Computed values

1. Cu2Co3MnO8 (P4332): r2SCAN+U μ$_{0M}$ 0.18 T, degree of spin polarisation at the Fermi energy 100 %
2. Rb$_3$Ba$_2$RuO$_6$ (C2/m, No. 12): r2SCAN volume per atom 19 Å^3/atom
3. Sr2MgZn3Sn4 (P-4m2): r2SCAN rigidity modulus 27.9 GPa, E 70.7 GPa, lateral contraction ratio ν 0.27, calculated density 5.75 g/cc, bulk modulus (K) 50.6 GPa, universal anisotropy factor A$_U$ 0.35
4. YZn$_5$Ga$_2$ (Immm, No. 71): r2SCAN mean atoms-in-molecules (AIM) basin volume for Y 17.2 Å³, mean atoms-in-molecules (AIM) basin volume for Zn 16.1 Å³, mean atoms-in-molecules (AIM) basin volume for Ga 18.8 Å³
5. SrPtZn$_6$ (P4/mmm, No. 123): r2SCAN calculated SOC-corrected band gap 0.00 eV
6. Ca$_8$Al$_3$ (P$\bar{1}$, No. 2): r2SCAN stiffness coefficient c$_{24}$ 0.0 GPa, stiffness coefficient c$_{25}$ 1.7 GPa, stiffness coefficient c$_{26}$ -0.3 GPa, stiffness coefficient c$_{34}$ 0.3 GPa, stiffness coefficient c$_{35}$ -0.9 GPa, stiffness coefficient c$_{36}$ -0.5 GPa
7. NaTlCaBr$_6$ (P$\bar{3}$1c, No. 163): r2SCAN+rVV10 sodium electric field gradient (V$_{zz}$) -0.022 ×10²¹ V/m², asymmetry parameter η of the Na EFG tensor 0.00, unsigned quadrupole coupling constant (QCC) of Na 0.055 MHz, highest pure quadrupole resonance frequency of sodium 0.027 MHz, thallium electric field gradient (V$_{zz}$) -0.188 ×10²¹ V/m², asymmetry parameter η of the Tl EFG tensor 0.00
8. CsPuCl$_6$ (P$\bar{3}$1c, No. 163): r2SCAN+rVV10 shifted to the HSE06 gap calculated absorption threshold measured from the band-gap energy 0.38 eV, lowest photon energy with direct absorption coefficient α$_{dir}$ ≥ 10 μm⁻¹ 2.86 eV, α$_{direct}$ at λ = 589 nm 0.00 per μm, limiting efficiency of a 0.5-micrometre-thick solar cell based on the direct absorption spectrum 8.9 %
9. C$_4$H$_4$Br$_4$O$_4$Pb$_3$ (Pbcn, No. 60): r2SCAN+rVV10 shifted to the HSE06 gap RI at 589 nm (along a) 2.19, refractive index n along [010] at λ = 589 nm 2.19, RI at 589 nm (along c) 2.21
10. AlSnS$_2$ (R$\bar{3}$m, No. 166): r2SCAN Drude plasma energy ħΩ_p 4.45 eV, root-mean-square Fermi velocity 9.90 ×10⁵ m/s, λ × ρ$_0$ 25.3 ×10⁻¹⁶ Ω m², smallest principal plasma frequency 3.00 eV, ħω_p (max) 5.02 eV, electrical resistivity times electron mean free path (ρ·λ) for transport along the best axis 20.1 ×10⁻¹⁶ Ω m²
11. Sc$_2$HfIr$_9$ (P4/mmm, No. 123): r2SCAN Drude plasma energy ħΩ_p 5.72 eV, root-mean-square Fermi velocity 4.19 ×10⁵ m/s, λ × ρ$_0$ 7.22 ×10⁻¹⁶ Ω m², smallest principal plasma frequency 5.47 eV, ħω_p (max) 5.84 eV, electrical resistivity times electron mean free path (ρ·λ) for transport along the best axis 6.91 ×10⁻¹⁶ Ω m²
12. FeNi (C2/m, No. 12): r2SCAN hyperbolic bandwidth 0.00 eV, mean imaginary dielectric constant ε₂ due to interband transitions at wavelengths of 800 to 2500 nm 26
13. NiPt (P1, No. 1): r2SCAN magnetic moment 0.6 μB/atom; vs observed: NiPt (disordered, Fm-3m): saturation moment per atom = 0.25 μB (disordered, vibrating sample magnetometer)
14. Y6SnSe2S3 (C2/m): r2SCAN stiffness coefficient c$_{46}$ -10.8 GPa
15. RhSe$_6$Cl$_3$ (R$\bar{3}$c, No. 167): r2SCAN+rVV10 distance to the convex hull 0.0 meV per atom, cohesion energy 3.00 eV atom⁻¹, calculated density 4.83 g/cc
16. Ca8Pd2Sb (C2/m): r2SCAN partial DOS of Ca 3d states at E$_F$ per eV and Ca atom 0.46, partial DOS of Pd 4d states at E$_F$ per eV and Pd atom 0.074, partial DOS of Sb 5s states at E$_F$ per eV and Sb atom 0.016, partial DOS of Sb 5p states at E$_F$ per eV and Sb atom 0.17
17. Ba$_3$Fe$_2$NbO$_9$ (P$\bar{3}$m1, No. 164): r2SCAN+U average Ba Bader charge 1.58 e, average Fe Bader charge 1.94 e, average Nb Bader charge 2.79 e, average O Bader charge -1.27 e
18. Co4ZnAl5 (P4/mmm): r2SCAN absorptive part of the interband relative permittivity at 3 eV 13, absorptive part of the interband relative permittivity at 5 eV 11
19. lovozerite-type Na$_8$ZrSi$_6$O$_{18}$: r2SCAN m$_h$* (ab plane) 12 mₑ, hole effective mass along the c axis 18 mₑ
20. Sc$_6$Ir$_7$Al$_{16}$ (Fm$\bar{3}$m, No. 225): r2SCAN volume per atom 16 Å^3/atom
21. Sr$_2$LaBiO$_6$ (R$\bar{3}$, No. 148): r2SCAN shifted to the HSE06 gap ordinary-ray index of refraction at a wavelength of 589 nm 2.04, RI at 589 nm (along c) 2.01
22. SrCdInCl$_5$ (C2/c, No. 15): r2SCAN+rVV10 average Sr Bader charge 1.63 e, average Cd Bader charge 1.18 e, average In Bader charge 0.82 e, average Cl Bader charge -0.73 e
23. K4Pa3UN8 (R-3m): r2SCAN U-site μ$_{spin}$ magnitude (incl. SOC) 0.84 μ_B
24. Sr2Pt5Ge3 (Ibam): r2SCAN Drude plasma energy ħΩ_p 3.18 eV, root-mean-square Fermi velocity 4.45 ×10⁵ m/s, λ × ρ$_0$ 23.3 ×10⁻¹⁶ Ω m², smallest principal plasma frequency 2.05 eV, ħω_p (max) 4.36 eV, electrical resistivity times electron mean free path (ρ·λ) for transport along the best axis 13.5 ×10⁻¹⁶ Ω m²